DFT results

Crystal  Symmetry  Case  Theory  Remark  Highest zone-center phonon frequency [cm-1]
GeSi5  I-4m2  -3% uniaxial strain along [110]  DFT (PBEsol)  without LO-TO splitting  499
tetragonal ZnRhV  P4/nmm  biaxial ε_∥ = -2%, (001) plane  PET-OMAD-S (machine-learned potential)  without LO-TO splitting  322
ZrPt4Sn  F-43m  on the lattice of ZrNi4Sn  HSE06 hybrid DFT  without LO-TO splitting  446
hexagonal ordered SrAuP₀.₅As₀.₅  P6̄m2  -  DFT (PBEsol)  without LO-TO splitting  198
hexagonal GaCuBa  P6̄m2  -  HSE06 hybrid DFT  without LO-TO splitting  144
trigonal ordered Mg₀.₂₅Cd₀.₇₅S₀.₇₅Se₀.₂₅  P3m1  -  DFT (PBEsol)  without LO-TO splitting  316
trigonal InSiTe₃  P3̄1m  -2.4% strain along [11̄00], no Poisson relaxation  rVV10  without LO-TO splitting  458
monoclinic SnPd₅  C2/m  -  HSE06 hybrid DFT  without LO-TO splitting  213
hexagonal HgSrSi  P6₃/mmc  -  vdW-DF-cx  without LO-TO splitting  265
half-Heusler SnPdTi  -  -  DFT (PBEsol)  without LO-TO splitting  221
orthorhombic In₂La₃  Immm  biaxial ε_∥ = -3.6%, (010) plane  HSE06 hybrid DFT  without LO-TO splitting  153
cubic SnCo₂Mn  Fm3̄m  -  HSE06 hybrid DFT  doubtful; without LO-TO splitting  226
rhombohedral ScAg₂NaCl₆  R3̄  [11̄00] axis strained uniaxially by -1%  DFT (PBEsol)  without LO-TO splitting  282
monoclinic TiLa₂CaO₆  C2/m  -  DFT (PBEsol)  without LO-TO splitting  686
rhombohedral In₅N₄P  R3m  [0001] axis strained uniaxially by -2.25%  r2SCAN meta-GGA  without LO-TO splitting  579
orthorhombic Nb₂TaC₂  Immm  -  DFT (PBEsol)  without LO-TO splitting  697